Calculated properties

4H-silicon carbide in No. 186, point defect Rh$_{\mathrm{Si}}$, 4H polytype, charge +1, on the Si site with 4 C at 1.89 to 1.90 Å
functional: DFT (r2SCAN)
q$_{Bader}$(C) averaged over 4 atoms 2.0 Å from the defect center: -2.08 e
q$_{Bader}$(Si) averaged over 11 atoms 3.1 Å from the defect center: 2.73 e
net atomic charge from Bader analysis for one C atom 3.6 Å from the center of the defect: -2.73 e
q$_{Bader}$(C) averaged over 2 atoms 4.7 Å from the defect center: -2.71 e

an O vacancy holding one H in amorphous In-W-Zn oxide (In:W:Zn = 3:1:2), mean over sites
functional: HSE06 + transition-state theory with r2SCAN prefactors
remark: a learned potential made the glass; not checked against measurements
base-10 logarithm of the transition-state-theory rate (per second) for metal-bound H to hydroxyl conversion over the lowest barrier, q = +1, 100 °C: -0.2
base-10 logarithm of the transition-state-theory rate (per second) for metal-bound H to hydroxyl conversion over the lowest barrier, q = +1, 250 °C: 3.5
base-10 logarithm of the transition-state-theory rate (per second) for metal-bound H to hydroxyl conversion over the lowest barrier, q = +1, 400 °C: 5.7

Si(100)-(2×1) with Cl-saturated dimers (1 Cl on each dimer Si), one impact of a neutral 25 eV He atom, incident along the normal, aimed at a point 0.1 Å from the highest Si atom, on a line that passes 0.75 Å from Cl 1.9 Å above the top and 0.10 Å from Si at the top, slab at 0 K, at the moment of the greatest force on the projectile
functional: r2SCAN molecular dynamics
remark: one trajectory, not a mean
F$_{projectile}$: 42.5 eV/Å
distance from the impinging particle to its closest silicon neighbor: 0.93 Å
depth of the incident particle beneath the highest host atom (negative when above): 0.13 Å
kinetic energy (KE) of the impinging particle: 0.61 eV

amorphous In-Ga-Zn oxide (In:Ga:Zn = 4:1:1), In atom (bonded to 6 O at 2.09 to 2.52 Å), defect-free, quenched sample 5
functional: DFT (r2SCAN)
remark: such values missed their lab check, which had only other elements; a learned potential made the glass; the sign means little, as η is near 1
C_Q(¹¹⁵In): -181 MHz
η$_{Q}$: 0.99

gas-phase dissociation CoCp(SMe2) → Co(SMe2) + Cp
functional: r2SCAN-D4//ωB97X-D3(BJ)
remark: not checked against measurements; a ground state's spin is unsure
bond dissociation energy D_0: 3.86 eV

gallium zinc oxide (amorphous, 1 Ga per 5 Zn), O atom (bonded to 1 Ga and 2 Zn; 3.70 Å from the defect) at an O vacancy (charge 0; the missing O was bonded to 4 Zn; nearest metals Zn at 1.5 Å, Zn at 1.8 Å, Zn at 1.9 Å, Zn at 2.5 Å and Zn at 3.3 Å)
functional: DFT (r2SCAN)
remark: not checked against measurements; a learned potential made the glass; with the core hole its sign may differ
initial-state O 1s core-level shift (CLS) from the mean O binding energy in the defect-free film: 0.28 eV
initial-state O 1s core-level binding energy shift relative to the same atom in the defect-free structure: 0.03 eV

pristine amorphous InGaZnO$_{4}$, etch step (*Br)(*OH)GaBr2 → the surface without it + GaBr3(g) (GaBr3 leaving; once the site has reacted with 3 HBr), at the Ga that starts bonded to O at 1.93, Br at 2.28, Br at 2.28 and Br at 2.39 Å, whose 1.93 Å bond breaks, 1.16 nm² cell
functional: r2SCAN+rVV10
remark: it's only for a move to another site; one patch of a glass that a learned potential made; the saddle may be that of another motion; charges from the smooth valence density
Bader charge Q$_{B}$ (reacting Zn, TS): 1.31 e
Bader charge Q$_{B}$ (reacting O, TS): -1.27 e
Bader charge Q$_{B}$ (reacting Ga, TS): 1.34 e
Bader charge Q$_{B}$ (reacting Br, TS): -0.43 e

single Re adatom on clean NiSi(010) (Pnma setting with b as the shortest axis), including any reaction with the surface
functional: r2SCAN+rVV10
remark: this method missed its lab check; it reacts with the surface, and a lower structure may well be missing; the thin slab distorts; the surface is metastable, as it has a lower form
energy released on adsorbing a free atom from vacuum (positive if exothermic): 7.01 eV

wurtzite GaN with Sr on 16.7% of the cation sites and Sn on 16.7% of the cation sites, stress-free, one quasi-random Ga32Sr8Sn8N48 cell, uniform polarization reversal through the layered hexagonal structure
functional: DFT (PBEsol)
remark: not checked against measurements
ferroelectric switching barrier: 336.7 meV per formula unit
total energy change on polarization reversal with the dopant configuration frozen: -7.0 meV per formula unit
ferroelectric polarization P$_{s}$ along c, half of the total reversal 2P_s: 117.0 μC/cm2

Si(001)–Si$_{3}$N$_{4}$ interface, Si atom (bonded to 1 H at 1.61 Å and 3 Si at 2.32 to 2.34 Å; bonded to the added H; 9.1 Å into the Si from the other interface) at interstitial H (charge +1; 8.3 Å into the Si from the interface) in a stack
functional: HSE06 ΔSCF
remark: atoms' shifts narrowly missed their lab check; one small model of the interface; the frozen core made Si's shifts 12% too large in test molecules
ΔBE(Si 2p) vs. the interior mean of defect-free Si: 1.08 eV

InAs (F-43m) at a substitutional Hg doping level of 5.6×10²⁰ cm⁻³ (In-site dopant fraction x = 3.12%), periodic array of neutral dopants, at the undoped r2SCAN+rVV10 lattice, no spin-orbit coupling
functional: DFT (r2SCAN)
remark: not checked against measurements
doping-induced valence band edge shift (aligned at the host cores): 0.100 eV
Bloch spectral weight of the VB edge: 95 %
projection of the VBM state onto Hg: 3.3 %
conduction-band shift ΔE$_{c}$ relative to the undoped crystal, aligned at the host cores: 0.034 eV
band-unfolding weight of the CBM state: 100 %
projection of the CBM state onto Hg: 1.3 %

wurtzite GaN in P63mc, As on N's site next to P on N's site, in its lowest form at each charge
functional: DFT (r2SCAN)
remark: not checked against measurements
relaxation volume for q = +1, E$_{F}$ at the VBM: 30.9 Å3
defect relaxation volume in charge state +1 at E$_{F}$ = E$_{CBM}$: 36.6 Å3
linear strain dependence of the formation energy under in-plane biaxial tension on (001), defect charge +1, Fermi level pinned at the valence band edge: -524 meV/%
minimum ∂E$_{form}$/∂ε over orientations, uniaxial tension along [100] with lateral relaxation, charge state +1, Fermi level at E$_{v}$: -217 meV/%
max. dE_f/dε over orientations (uniaxial stress ∥ [100], tensile ε > 0, q = +1, E$_{F}$ = E$_{VBM}$): -97 meV/%

(101) facet of SiO$_{2}$ in the α-cristobalite phase capped with 4.9 OCH$_{3}$ per nm², Al atom (in AlCl2; bonded to 2 Cl, and to 2 O of the surface) of reacted AlCl3 (split into AlCl2 (on O) and CH3Cl (with CH3 from the slab, with no bond to the surface)), coverage 0.61 per nm²
functional: r2SCAN ΔSCF on r2SCAN+rVV10 geometries
remark: not checked against measurements; other products may be lower
ΔE$_{B}$(Al 2p3/2) relative to Al bound to 3 Cl in AlCl$_{3}$(g): -2.84 eV
initial-state term of ΔE$_{B}$(Al 2p3/2) relative to Al attached to 3 Cl in AlCl$_{3}$ gas: -2.11 eV
final-state component ΔE$_{final}$ of the Al 2p3/2 shift from Al bonded to 3 Cl in AlCl$_{3}$ gas: -0.73 eV

a 6-layer stack of MoS2 in AbA BcB CaC BcB CaC AbA stacking, sites lettered from the bottom, anions in capitals
functional: rev-vdW-DF2
remark: not checked against measurements
VBM relative to the vacuum level above: -5.599 eV
conduction band minimum relative to the top vacuum level: -4.687 eV

PtAl in No. 198, free-standing (110) slab, 3.1 nm thick,, 54 atomic layers, both faces Al-terminated and cut 0.65 Å above the next Al/Pt layer, 300 K, current along [001]
functional: DFT (r2SCAN)
remark: not checked against measurements
ballistic conductance per unit width G/W: 9.69 G₀/nm
specific ballistic conductance G$_{b}$/A: 0.242 ×10¹⁵ S/m²
ballistic G/A as a fraction of the bulk value: 1.20
conductivity ratio σ/σ$_{bulk}$ assuming equal, constant relaxation times: 0.896

hydroxylated anatase TiO$_{2}$ (001) slab, 4.7 terminal OH per nm², 4.7 OH per nm² replaced by Cl, removal of one surface atom as TiCl4(g), 1.28 nm² cell
functional: rev-vdW-DF2//r2SCAN+rVV10
remark: not checked against measurements; an upper bound
minimum removal energy over the sites sampled, any ligands coming from the surface: 5.36 eV